{"formula": "amorphous In-Ga-Zn oxide (In:Ga:Zn = 2:1:3)", "case": "In atom (bonded to 6 O; 3.90 Å from the defect) at an O vacancy (charge +2; the missing O was bonded to 1 In and 3 Zn; nearest metals Zn at 1.9 Å, Zn at 2.1 Å, In at 2.5 Å, Zn at 2.6 Å and Zn at 3.1 Å)", "xc": "HSE06 on r2SCAN geometries", "remark": "such values missed their lab check, which had only other elements; a learned potential made the glass", "¹¹⁵In NQCC (C_Q) [MHz]": -189}
{"formula": "amorphous In-Ga oxide (In:Ga = 2:1)", "case": "In atom (bonded to 5 O; to 6 O without the defect; 2.71 Å from the defect) at an O vacancy holding two H (charge +2; as one H on metal and a hydroxyl; the missing O was bonded to 2 In and 2 Ga; nearest metals Ga at 1.8 Å, Ga at 1.9 Å, In at 2.7 Å, In at 3.2 Å and Ga at 3.5 Å)", "xc": "HSE06 on r2SCAN geometries", "remark": "such values missed their lab check, which had only other elements; a learned potential made the glass; includes a lasting rearrangement of the glass; the sign means little, as η is near 1", "¹¹⁵In NQCC (C_Q) [MHz]": -212}
{"formula": "indium zinc oxide (amorphous, 1 In per 2 Zn)", "case": "In atom (bonded to 6 O and 1 H; to 6 O without the defect; 1.91 Å from the defect) at interstitial H (charge -1; as H on metal; nearest metals Zn at 1.6 Å, In at 1.9 Å, Zn at 2.1 Å, Zn at 2.6 Å and Zn at 3.2 Å)", "xc": "HSE06 on r2SCAN geometries", "remark": "such values missed their lab check, which had only other elements; a learned potential made the glass; usually not the lowest form at this charge", "¹¹⁵In NQCC (C_Q) [MHz]": -181}
{"formula": "amorphous multicomponent oxide with In, Ga and Zn cations in a mole ratio of 2:3:1", "case": "In atom (bonded to 6 O at 2.07 to 2.43 Å), melt-quench model no. 6, without defects", "xc": "r2SCAN with semicore states", "remark": "such values missed their lab check, which had only other elements; a learned potential made the glass", "¹¹⁵In NQCC (C_Q) [MHz]": -320}